Calculated properties

## Mo(C6H6)(CO)3* → Mo(cyclo[CCHCHCHCHCH])(CO)3* + H* on Mo(110) with 9.1 CO per nm² already adsorbed, slab area 1.75 × 10⁻¹⁴ cm² per cell
RPBE//rev-vdW-DF2 results
remark: the barrier may be too high, as the path starts above the reactants' lowest state; any barrier to entering the layer is left out
ETS relative to the gas-phase reactant: 2.04 eV

## a-InGaZnO4 (6.9 OH/nm²), band of the bend of OH bonded to Ga and In (the lower in wavenumber of 2 such; one mode per cell) at the reacting site before the step O-MoO2Cl* + H2O → O-MoO2(OH)* + HCl (earlier: MoO2Cl2 binds at O-H and loses Cl as HCl), computational cell 1.2 nm² in area
PBEsol results
remark: not checked against measurements; one small patch, and a learned potential made the glass; rough, from few k-points
integrated IR absorption intensity per cell, summed over both in-plane polarisations: 47 km/mol

## LaCl3(10-10), reaction La* + 3 Cl* + 3 Hdmae(g) → La vacancy + La(dmae)3(g) + 3 HCl(g) (dmae = 2-dimethylaminoethoxide) at a top La atom (originally bonded to 8 Cl), periodic surface cell, 1.96 nm² in area
rev-vdW-DF2//r2SCAN+rVV10 results
remark: r2SCAN+rVV10 missed its lab check on which materials etch
total reaction energy per atom removed: 4.78 eV

## cubic titanium nitride TiN (Fm-3m), (100) cleavage through a layer of substitutional P on N sites, P at 2.79 atoms per nm² = 1 per 4 primitive cells of the plane, no net charge, fracture between atomic planes spaced 2.12 Å, Ti+N-terminated on both sides
RPBE on rescaled r2SCAN geometries results
remark: not checked against measurements
change in work of separation per P solute atom vs. the undoped crystal, without surface relaxation: -1.09 eV
rigid-block cohesive strength estimated at the separation of maximum traction in r2SCAN: 22.6 GPa
peak traction change Δσ_max/σ_max,0 relative to the pure crystal (estimated at the r²SCAN peak opening): -16.0 %

## reaction Ir(EtCp)(chd)* → Ir(cyclo[C(CHCH3)CHCHCHCH])(chd)* + H* on Ir(111) precovered with 5.6 CO per nm², 1.61 nm² cell, chd: 1,3-cyclohexadiene
harmonic transition-state theory on optB88-vdW//rev-vdW-DF2 results
remark: the same calculation in rev-vdW-DF2 missed its lab check on clean surfaces' barriers; may be too fast, as any rise to the separated fragments isn't counted
base-10 logarithm of the forward reaction rate constant in s⁻¹ at 200 °C: 4.1
base-10 logarithm of the forward reaction rate constant in s⁻¹ at 300 °C: 5.6
base-10 logarithm of the forward reaction rate constant in s⁻¹ at 400 °C: 6.6

## a-HfO2 with each replaced O exchanged for 2 F, 0.8 per nm², starting from the bare surface, recoil ejection of F from the surface, F recoil perpendicular to and away from the surface, site 0.57 Å below the outermost atom, 2 F–Hf surface bonds, cell area 1.19 nm², 0 K
r2SCAN+rVV10 on r2SCAN geometries results
remark: not checked against measurements; a learned potential made the glass
unrelaxed removal energy of neutral F (all atoms fixed): 7.53 eV

## Ru (ruthenium metal) (P6₃/mmc, hexagonal), defect pair of silicon and off-center chlorine, each replacing one ruthenium atom,, supercell with 96 lattice sites
r2SCAN results
Si–Cl distance in the lowest-energy configuration found: 3.16 Å

## hydroxylated (101) face of α-cristobalite SiO2 with 4.9 OH nm⁻² present as single silanols, band of the rock of CH3 bonded to Si (mixed with the antisymmetric Si-C stretch of CH3 bonded to Si; motion of the slab's own bonds; the 3rd highest in wavenumber of 3 such; 2 modes per cell) at the reacting site before the step O-SiMe3* + SiH(NMe2)3 → O-SiH(NMe2)2* + SiMe3(NMe2) (earlier: SiMe3(NMe2) binds at O-H and loses NMe2 as HNMe2), computational cell 1.6 nm² in area
r2SCAN+rVV10 results
remark: not checked against measurements; less sure, as it couples to atoms that were held
out-of-plane IR intensity per cell: 1.8 km/mol

## gaseous Cu(nacnac)(PF3), name: (N,N'-dimethyl-2,4-pentanediiminato)(trifluorophosphine)copper
ωB97M-V without VV10//ωB97X-D3(BJ) results
remark: not checked against measurements
static isotropic electronic polarizability α_iso: 23.8 Å3

## P21/c monoclinic phase of ZrO2 with La dopants on 3.12% of cation sites and V co-dopants on 3.12%, 0 GPa, Zr30LaVO64 quasirandom supercell, single configuration
r2SCAN+rVV10 results
ECN(O): 3.3
mean interatomic distance from O to its bonded neighbors: 2.126 Å

## reaction 54/13 ZrAl3(s) + Zr(CH3O)(MeCp)2(CH3)(g) → 1/3 Al2O3(s) + 2.949 Al4C3(s) + 67/13 ZrC(s) + 10 H2(g)
rev-vdW-DF2 results
remark: this method missed its lab check, putting depositions too far uphill
electronic energy change of the reaction, ΔE: -5.54 eV
ΔG_rxn (200 °C, each gas at 1 bar): -12.14 eV
ΔG_rxn (300 °C, each gas at 1 bar): -13.01 eV
ΔG_rxn (400 °C, each gas at 1 bar): -13.91 eV

## a-In–Ga–Zn–O with cation ratio In:Ga:Zn = 10:1:1, In atom (bonded to 6 O; 3.75 Å from the defect) at an O vacancy (charge +2; the missing O was bonded to 2 In and 1 Ga; nearest metals Ga at 1.3 Å, In at 2.4 Å, In at 2.5 Å, Zn at 2.9 Å and In at 3.3 Å)
r2SCAN results
remark: not checked against measurements; a learned potential made the glass; includes a lasting rearrangement of the glass; without the cell's charged background, about 0.2 eV higher per unit of positive charge; with the core hole its sign may differ
initial-state indium 1s core-electron binding energy minus its mean value in the film without defects: -0.03 eV
ΔEB(In 1s, initial state) with respect to the same site in the defect-free cell: 0.32 eV

## Br-terminated Si(100)-(2×1), one Br per dimer atom, after substituting F for 0.8 Br per nm², reaction Br(surface) + HF(g) → F(surface) + HBr(g), periodic surface cell, 1.18 nm² in area
r2SCAN+rVV10 results
remark: this method missed its lab check on metals
avg. reaction energy, zero to current coverage: -0.17 eV

## Si0.5Ge0.5(100), with OH on each dimer's Si and H on its Ge, on alternate sides of the row, band of the bend of GeH bonded to Ge and two Si (the higher in wavenumber of 2 such; one mode per cell) at the reacting site after the step O-H* + MoO2Cl2 → O-MoO2Cl* + HCl, 1.2 nm² cell
PBEsol results
remark: one random arrangement of the alloy; the product may have lower forms
harmonic frequency: 553 cm⁻¹

## wurtzite OZn (P63mc), complex formed by an O vacancy defect and Na at the Zn position (v_O–Na_Zn), overall spin moment 0 μB when the defect charge is +1, 1 μB when it is 0
HISS results
remark: one charge is never the lowest (negative U); from an extrapolated curve; such barriers missed their lab check, and real ones can be far lower
electron capture barrier Eb (classical, CCD, initial charge state q = +1): 0.12 eV
Marcus barrier for conduction-band electron capture by the +1 charge state: 0.13 eV
Marcus-theory energy barrier to hole capture, initial charge 0: 0.60 eV

## reactant complex of the gas-phase ligand exchange Ti(N(CH3)2)2Cl2 + Al(CH3)3 → Ti(N(CH3)2)(CH3)Cl2 + Al(N(CH3)2)(CH3)2, singlet state
ωB97X-D3(BJ) results
Al-N bond distance (bond that forms during the reaction): 1.95 Å
Mayer bond order of the new Al–N bond made by the reaction: 0.52